Computed values

Within a collision-limit estimate on r2SCAN-D4//PBE0-D3(BJ), the gas-phase reaction B(OtBu)3 → B(OtBu)2 + OtBu (remark: not checked against measurements) is found to have a log10 of an upper bound on the high-pressure rate constant in s⁻¹ (200 °C) of -35.8, a log10 of an upper bound on the high-pressure rate constant in s⁻¹ (300 °C) of -25.8 and a log10 of an upper bound on the high-pressure rate constant in s⁻¹ (400 °C) of -18.8.
Cr at the Ga position (Cr<sub>Ga</sub>) in monoclinic Ga<sub>2</sub>O<sub>3</sub> (4i lattice site, nearest-neighbour shell of 6 O atoms, mean separation 2.00 Å) was studied in r2SCAN with HSE06 band edges (remark: a further charge may be stable; this method missed its lab check), where its lowest stable charge equals 0.00 e.